Simulation summary

monoclinic BaCaO10Ru3 (Cm); r²SCAN (remark: doubtful); magnetic moment per atom: 0.14 μ_B/atom
tetragonal Cu2FeInSe4 (I-42m); PET-OMat-S (machine-learned potential); volume: 23.3 Å^3/atom
monoclinic Co6Fe2Pd (C2/m); GGA-PBEsol; magnetic moment per atom: 1.71 μ_B/atom
HfTiN2 (R-3m), (11-20) surface, 4.6 Å film; HSE; computed band gap: 0.00 eV
Al2AsSb (Cm), Bi substituting for Sb (site 1 of 3), 1 in 8; GGA-PBEsol; substitution energy: 0.44 eV
cubic SrTiO3 (Pm-3m), Te substituting for Ti, 1 in 7; DD-PBE0; computed energy separation between the highest filled and lowest empty states: 1.901 eV
Cs2NaMnH6 (P-3m1); r²SCAN (remark: doubtful); mh* (harmonic average over directions): 7.516 m0
antiperovskite GeOSr3 (Pnma), antimony incorporated on the germanium sublattice, x_Sb = 12.5%; HSE; computed maximum gap around the Fermi energy: 0.607 eV; computed energy separation between the highest filled and lowest empty states: 0.000 eV
hexagonal As2FeHf6 (P-62m); r²SCAN (remark: doubtful); elastic tensor component C13: 92.83 GPa; elastic tensor component C33: 235.6 GPa
ζ-Fe2N-type ditungsten carbide, vanadium incorporated on the tungsten sublattice, 1 of 16 replaced; SevenNet-0 (machine-learned potential); substitution energy: -0.65 eV
rhombohedral CoCu2Ni (11-20) (R-3m), 6.2-Å-thick slab; GGA-PBEsol; DOS within ~0.2 eV of EF: 0.969 states/eV per atom; electron spin polarization in an energy window around EF: -58.74 %; largest local magnetic moment (spin contribution): 1.842 μB
monoclinic Fe11Si (C2/m), osmium incorporated on the iron sublattice (site 1 of 5), 1 of 33 replaced; PBEsol+DMFT; long-time d-shell moment in the paramagnet (maximum over sites): 2.193 μB; maximum equal-time d-shell moment: 2.542 μB
rhombohedral Mo4SSe7 (R3m), atomically thin sheet, 2 monolayers; HSE06+D3; energy of cleavage: 0.36 J/m²
tetragonal B2FeRh5Ti2 (P4/mbm), neutral titanium vacancy, supercell of 40 atoms; r2SCAN+rVV10; DOS within ~0.4 eV of EF: 0.550 states/eV per atom; largest local magnetic moment (spin contribution): 3.453 μB
orthorhombic Ge4MoSi4Ti2W (C222); PET-OMAD-S (machine-learned potential); speed of sound (shear waves, polycrystal): 3.753 km/s; θD from elastic constants: 509.8 K
monoclinic BaGeO5Zr (C2/c), antimony incorporated on the germanium sublattice, 1 of 4 replaced; HSE; lattice parameter a: 7.271 Å; lattice constant b: 9.608 Å; c-axis lattice parameter: 7.758 Å; average bond length at the dopant site (4 nearest neighbors): 1.986 Å; ΔV_atom/V_atom: 2.733 %
hexagonal SiSn2Sr6 (P-62m); GGA-PBEsol; elastic tensor component C44: 22.30 GPa; Poisson's ratio (Voigt–Reuss–Hill average): 0.243; vL (polycrystal): 3.632 km/s; speed of sound (shear waves, polycrystal): 2.115 km/s; θD from elastic constants: 212.8 K
hexagonal CoCu2 (11-20) (P-6m2), 3.7-Å-thick slab; r²SCAN; surface energy per unit area: 2.04 J/m²
rhombohedral Co3Ni3Pd2 (R3m); EAM (force field); lowest zone-centre optic mode frequency (negative when imaginary): 43.79 1/cm
tetragonal Mg2Pt3Ta (110) (P4/mmm), 8.1-Å-thick slab; r2SCAN+SOC; surface energy per unit area: 1.92 J/m²
RbK2OsO4 (I-4m2), (100) surface, 6.3 Å film; r2SCAN+rVV10; magnetic moment per atom: 0.12 μ_B/atom
cubic AlCoRuTa (F-43m), gallium incorporated on the aluminum sublattice, 1 of 8 replaced; r²SCAN; DOS within ~0.4 eV of EF: 0.346 states/eV per atom; electron spin polarization in an energy window around EF: 96.29 %; total magnetic moment per cell: 8 μB; largest local magnetic moment (spin contribution): 1.168 μB
hexagonal NP2W3 (P-62c); mBEEF (remark: doubtful: the cell and its end members may not have kept one structure); formation energy referenced to the P-6m2 phases of WN and WP: 250.3 meV atom⁻¹
hexagonal InScZn (P63mc), neutral zinc self-interstitial, 36 atoms per supercell, pure elements as reference; r²SCAN; ΔEf: 1.18 eV